DFT results

## orthorhombic La2 O7 Sc1 Ta1 (space group Imma, #74)
DD-r2SCANH results
theoretical width of the largest electronic gap close to E_F: 5.893 eV
theoretical electronic gap between occupied and empty levels: 5.893 eV

## rhombohedral Co1 H1 O2 (11-20) surface (space group R-3m, #166), slab thickness = 11.4 Å
BEEF-vdW results
highest spin moment of any atom: 2.571 Bohr magnetons

## orthorhombic Ca1 In1 Zn1 (space group Pnma, #62), Cd incorporated on the In sublattice, substituted fraction x = 1/8
GGA-PBEsol results
substitution energy E_sub: 0.29 eV

## orthorhombic Al6 Co5 Ir1 (010) surface (space group Cmmm, #65), slab thickness = 6.1 Å
HISS results
workfunction: 4.63 eV